Crystal  Space group  Case  Functional  Remark  Nearest-neighbour Si–P distance, charge state +4 [Å]  Nearest-neighbour Si–P distance, charge state 0 [Å]  Nearest-neighbour Si–Ga distance, charge state -2 [Å]
ordered Ga$_{0.75}$Al$_{0.25}$P  P$\bar{4}$3m, #215  interstitial Si atom (Si$_{i}$), alloy with ordered site occupancies  DD-RSH-CAM  the guest may have taken a host atom's site  2.25  2.26  2.33